Computed values

holmium-doped HfO₂, monoclinic P21/c polymorph, 18.8% cation-site substitution, 4.69% of O sites vacant as compensation, stress-free, one quasi-random Hf26Ho6O61 cell | DFT-PBEsol | mean static dielectric constant at fixed strain 17.5 | minimum principal value of the static relative permittivity tensor at fixed strain 15.6 | ε2^S (static, ε1^S ≤ ε2^S ≤ ε3^S, principal values) 18.0 | highest principal component of the static clamped-strain permittivity 19.1
perovskite BaTiO3 with 2 Na for Ba and 1 O vacancy in 8 formula units, lowest arrangement found, stress-free, space group Pm, pseudocubic axes a ≤ b ≤ c, single domain at 0 K and fixed strain | DFT (LDA) (remark: the same calculation in r2SCAN+rVV10 missed its lab check; a very soft mode makes the permittivity uncertain along one axis; the cell is polar, so this may be a frozen ferroelectric's response) | directionally averaged static relative permittivity εr 164 | static dielectric constant along a 369 | b-axis static dielectric constant 84.5 | static permittivity parallel to the c axis 39.7
Pca2_1 ZrO₂:(La,Sc) with 6.25% La and 6.25% Sc on the cation sublattice and 3.12% charge-compensating V_O on the O sublattice, stress-free, one quasi-random Zr28La2Sc2O62 cell | DFT-PBEsol (remark: a more distorted form of the stress-free polar phase is lower) | mean static dielectric constant at fixed strain 27.4 | clamped static relative permittivity along a (long axis) 23.4 | static relative permittivity εr along the b axis at constant strain 27.8 | static relative permittivity εr along the polar c-axis at constant strain 31.1
Ti-doped m-Hf₀.₅Zr₀.₅O₂ (P21/c), 12.5 cat% Ti, clamped to the polar phase's (111) plane at -2% biaxial strain, in its own lowest orientation, one quasi-random Hf14Zr14Ti4O64 cell | DFT (LDA) (remark: not checked against measurements; the monoclinic phase is strongly distorted) | mean static dielectric constant at fixed strain 25.5 | static relative permittivity perpendicular to the film, strain fixed, long axis ~55° and twofold axis ~55° from the normal, normal in its acute angle 24.7 | mean optical dielectric constant 5.39 | minimum principal value of the static relative permittivity tensor at fixed strain 16.8 | ε2^S (static, ε1^S ≤ ε2^S ≤ ε3^S, principal values) 23.7 | highest principal component of the static clamped-strain permittivity 36.0
ZrO₂, tetragonal, S.G. P42/nmc, cation sites 6.25% Ge and 6.25% Ti, stress-free, one quasi-random Zr28Ge2Ti2O64 cell | DFT-PBEsol (remark: the same calculation in r2SCAN+rVV10 missed its lab check) | mean static dielectric constant at fixed strain 44.0 | minimum principal value of the static relative permittivity tensor at fixed strain 20.1 | ε2^S (static, ε1^S ≤ ε2^S ≤ ε3^S, principal values) 50.5 | highest principal component of the static clamped-strain permittivity 61.5
polar Pca2₁ phase of Hf₀.₂₅Zr₀.₇₅O₂ with 12.5 cat.% Sc and compensating vacancies on 3.12% of O sites, stress-free, one quasi-random Zr21Hf7Sc4O62 cell | DFT-PBEsol | mean static dielectric constant at fixed strain 31.5 | clamped static relative permittivity along a (long axis) 22.2 | static relative permittivity εr along the b axis at constant strain 27.7 | static relative permittivity εr along the polar c-axis at constant strain 44.5
monoclinic (P21/c) ZrO2 with Sn on 6.25% of the cation sites, clamped to the polar phase's (111) plane at +2% biaxial strain, in its own lowest orientation, one quasi-random Zr30Sn2O64 cell | r²SCAN+rVV10 (remark: not checked against measurements) | mean static dielectric constant at fixed strain 20.9 | clamped out-of-plane static dielectric constant, long axis tilted ~55° and 2-fold axis ~55° from the film normal, the normal lying within the obtuse angle 21.5 | mean optical dielectric constant 5.01 | minimum principal value of the static relative permittivity tensor at fixed strain 17.9 | ε2^S (static, ε1^S ≤ ε2^S ≤ ε3^S, principal values) 21.8 | highest principal component of the static clamped-strain permittivity 22.9
Pca2_1 HfO₂:Ca with 3.12% Ca on the cation sublattice and 1.56% compensating plus 3.12% uncompensated V_O on the O sublattice, stress-free, one quasi-random Hf31CaO61 cell | r²SCAN+rVV10 (remark: not checked against measurements) | mean static dielectric constant at fixed strain 21.2 | mean optical dielectric constant 5.02 | clamped static relative permittivity along a (long axis) 18.9 | static relative permittivity εr along the b axis at constant strain 22.3 | static relative permittivity εr along the polar c-axis at constant strain 22.2
Ge-Sn co-doped m-ZrO₂ (P21/c), 3.12 cat% Ge and 3.12 cat% Sn, stress-free, one quasi-random Zr30GeSnO64 cell | DFT-r2SCAN | mean static dielectric constant at fixed strain 20.1 | minimum principal value of the static relative permittivity tensor at fixed strain 16.8 | ε2^S (static, ε1^S ≤ ε2^S ≤ ε3^S, principal values) 20.6 | highest principal component of the static clamped-strain permittivity 23.0
tetragonal (P42/nmc) Hf0.75Zr0.25O2 with Mg on 3.12% of the cation sites and compensating vacancies on 1.56% of the O sites, stress-free, one quasi-random Hf23Zr8MgO63 cell | DFT (LDA) (remark: the same calculation in r2SCAN+rVV10 missed its lab check; functionals disagree widely) | mean static dielectric constant at fixed strain 48.3 | minimum principal value of the static relative permittivity tensor at fixed strain 19.7 | ε2^S (static, ε1^S ≤ ε2^S ≤ ε3^S, principal values) 62.1 | highest principal component of the static clamped-strain permittivity 63.3
anatase TiO2 with 1 La for Ti and 1 interstitial Li in 16 formula units, lowest arrangement found, stress-free, space group P1, the ideal anatase cell's axes a ≤ b, single domain at 0 K and fixed strain | r²SCAN+rVV10 with PBEsol's Born charges and ε∞ (remark: this method missed its lab check; the cell is polar, so this may be a frozen ferroelectric's response) | directionally averaged static relative permittivity εr 40.6 | static dielectric constant along a 45.6 | b-axis static dielectric constant 50.9 | static permittivity parallel to the c axis 25.3
(110) SrZrO₃/BaZrO₃ perovskite SL, 1 and 1 cation planes in turn, stress-free, space group P42mc, pseudocubic axes a ≤ b, single domain at 0 K and fixed strain | DFT (LDA) (remark: not checked against measurements; functionals disagree on whether it's polar; the cell is polar, so this may be a frozen ferroelectric's response) | directionally averaged static relative permittivity εr 67.5 | static dielectric constant perpendicular to the layers 42.0 | static dielectric constant along a 42.0 | b-axis static dielectric constant 42.0 | static permittivity parallel to the c axis 118
tetragonal (P42/nmc) HfO2 with Si on 3.12% of the cation sites and Ce on 3.12% of the cation sites, stress-free, one quasi-random Hf30SiCeO64 cell | DFT-r2SCAN (remark: the same calculation in r2SCAN+rVV10 missed its lab check; the tetragonal cell is distorted, and is tetragonal only on average) | mean static dielectric constant at fixed strain 28.3 | minimum principal value of the static relative permittivity tensor at fixed strain 18.9 | ε2^S (static, ε1^S ≤ ε2^S ≤ ε3^S, principal values) 30.0 | highest principal component of the static clamped-strain permittivity 35.9